Simulation summary

tetragonal Zr2N (I4_1/amd), ε_biax = +3% in the (001) plane by DFT-HSE06 → lowest zone-center optical phonon frequency (negative if imaginary) 164.8 1/cm